DFT results

Q: What does DFT-PBE give for a (111) slab of L12 Cu3Pt (film thickness 8.6 Å)?
A: The mean distance to the nearest neighbour is 2.609 Å, the distance between the film's outermost nuclei is 6.447 Å and the shortest distance between two atoms is 2.600 Å.

Task: estimate the DFT-PBEsol result for a (100) slab of PdNiGe in Pmn21 (film thickness 3.9 Å).
Answer: mean distance to the nearest neighbour 2.419 Å, distance between the film's outermost nuclei 2.686 Å and shortest distance between two atoms 2.350 Å

Task: estimate the DFT-PBEsol result for a (110) slab of Pb3S2Se in I4/mmm (film thickness 11.9 Å).
Answer: mean distance to the nearest neighbour 2.764 Å, distance between the film's outermost nuclei 9.042 Å and shortest distance between two atoms 2.706 Å

Q: What does DFT-PBEsol give for a (010) slab of Bi4PO4Cl in C2/m (film thickness 3.8 Å)?
A: The mean distance to the nearest neighbour is 2.236 Å, the distance between the film's outermost nuclei is 2.191 Å and the shortest distance between two atoms is 2.053 Å.

Q: What does DFT-PBEsol give for a (110) slab of Cs2PdF6 in Fm-3m (film thickness 12.6 Å)?
A: The mean distance to the nearest neighbour is 2.175 Å, the distance between the film's outermost nuclei is 11.99 Å and the shortest distance between two atoms is 1.912 Å.

Task: estimate the DFT-PBEsol result for a (001) slab of Si2C in Fd-3m (film thickness 10.1 Å).
Answer: mean distance to the nearest neighbour 2.001 Å, distance between the film's outermost nuclei 8.035 Å and shortest distance between two atoms 1.980 Å

Q: What does DFT-PBEsol give for a slab cut parallel to the (111) plane of TiPt3 (approximately 9 Å thick, with Ni on the outermost Pt sites)?
A: The mean distance to the nearest neighbour is 2.476 Å, the height between the outermost atoms is 6.339 Å and the distance from a replaced site to the nearest atom of the rest of the film is 2.385 Å.

Task: estimate the DFT-PBE result for a (100) slab of InGa4As5 in Imm2 (film thickness 6.2 Å).
Answer: mean distance to the nearest neighbour 2.506 Å, distance between the film's outermost nuclei 4.818 Å and shortest distance between two atoms 2.470 Å

Q: What does r²SCAN+D3(BJ) give for a 2D sheet of GaSe in C2/m (number of layers: 3)?
A: The mean distance to the nearest neighbour is 2.445 Å, the height between the outermost atoms is 14.15 Å and the mean spacing of the layers is 5.493 Å.

Task: estimate the DFT-PBE result for the (10-10) surface of NiFe in R-3m (5.1 Å film).
Answer: mean distance to the nearest neighbour 2.450 Å, distance between the film's outermost nuclei 4.197 Å and shortest distance between two atoms 2.433 Å

Q: What does PBE+D3(BJ) give for a 2D sheet of NbSnS4 in C2/m (1L)?
A: The mean distance to the nearest neighbour is 2.497 Å, the height between the outermost atoms is 2.917 Å, the lattice constant a is 3.497 Å and the lattice constant b is 6.431 Å.

Task: estimate the DFT-PBEsol result for a (001) slab of MnS2 in Pa-3 (film thickness 8.2 Å) (remark: doubtful).
Answer: mean distance to the nearest neighbour 2.217 Å, distance between the film's outermost nuclei 6.893 Å and shortest distance between two atoms 2.200 Å

Q: What does DFT-PBEsol give for a (010) slab of PtNiGeSi in Pmc21 (film thickness 11.8 Å)?
A: The mean distance to the nearest neighbour is 2.336 Å, the distance between the film's outermost nuclei is 10.28 Å and the shortest distance between two atoms is 2.300 Å.

Q: What does DFT-PBEsol give for a (111) slab of antifluorite Li2Se in Fm-3m (film thickness 17.2 Å)?
A: The mean distance to the nearest neighbour is 2.569 Å, the distance between the film's outermost nuclei is 15.21 Å and the shortest distance between two atoms is 2.529 Å.

Task: estimate the r²SCAN+D3(BJ) result for a sheet of In2GaSeS3 in P3m1 (2 layers).
Answer: mean distance to the nearest neighbour 2.454 Å, height between the outermost atoms 22.55 Å and mean spacing of the layers 12.84 Å

Task: estimate the DFT-PBEsol result for a (010) slab of Sn3Ge3SeS2Te3 in Cm (film thickness 18.6 Å).
Answer: mean distance to the nearest neighbour 2.666 Å, distance between the film's outermost nuclei 16.66 Å and shortest distance between two atoms 2.496 Å

Task: estimate the DFT-PBEsol result for a (100) slab of Cd2Hg3Se2Te3 in Imm2 (film thickness 4.5 Å).
Answer: mean distance to the nearest neighbour 2.655 Å, distance between the film's outermost nuclei 2.888 Å and shortest distance between two atoms 2.572 Å

Task: estimate the DFT-PBEsol result for the (110) surface of BeCoNiGe in F-43m (5.8 Å film).
Answer: mean distance to the nearest neighbour 2.298 Å, distance between the film's outermost nuclei 4.345 Å and shortest distance between two atoms 2.225 Å

Q: What does DFT-PBEsol give for a (010) slab of Ga2Al3P4As in Cm (film thickness 7.8 Å)?
A: The mean distance to the nearest neighbour is 2.345 Å, the distance between the film's outermost nuclei is 6.530 Å and the shortest distance between two atoms is 2.318 Å.

Task: estimate the PBE+D3(BJ) result for a 2D sheet of Bi2OS2 in P4/nmm (1L).
Answer: mean distance to the nearest neighbour 2.501 Å, height between the outermost atoms 11.02 Å and lattice constant a 3.937 Å

Task: estimate the DFT-PBE result for a (11-20) slab of Li2FCl in P3m1 (film thickness 7.1 Å).
Answer: mean distance to the nearest neighbour 1.941 Å, distance between the film's outermost nuclei 6.114 Å and shortest distance between two atoms 1.774 Å

Q: What does DFT-PBEsol give for a (110) slab of CoNiAl2 in P4/mmm (film thickness 6.0 Å)?
A: The mean distance to the nearest neighbour is 2.420 Å, the distance between the film's outermost nuclei is 4.197 Å and the shortest distance between two atoms is 2.376 Å.

Task: estimate the PBE+D3(BJ) result for a sheet of ZrSnSe4 in P2/m (2 layers).
Answer: mean distance to the nearest neighbour 2.690 Å, height between the outermost atoms 9.298 Å and mean spacing of the layers 6.088 Å

Task: estimate the DFT-PBE result for a (100) slab of K2NiF4-type Cs2CdCl4 (film thickness 8.1 Å).
Answer: mean distance to the nearest neighbour 2.863 Å, distance between the film's outermost nuclei 5.723 Å and shortest distance between two atoms 2.548 Å